First-principles data

| Crystal | Symmetry | Case | expt. | Method | Remark | Result |
|---|---|---|---|---|---|---|
| Np2Ni2In | P4/mbm | +1.2% uniaxial strain along [110] | - | r2SCAN meta-GGA | not the ground state | density of states within about 0.2 eV of the Fermi level 0.945 states/eV per atom; spin polarisation near the Fermi level 41.27 %; largest spin moment on one atom 3.707 μB |
| B27-TiB | - | +3% uniaxial strain along [100] | unstrained TiB (Pnma): band gap = 0 eV (a metal, no gap) | HSE06 hybrid DFT | - | calculated band gap 0.0 eV |
| BeCu2GeS4 | I-4 | - | - | DFT-LDA | - | volume 16 Å³ per atom |
| CoRuAl | I4mm | - | - | BEEF-vdW | - | orbital moment of the most magnetic element 0.042 μB |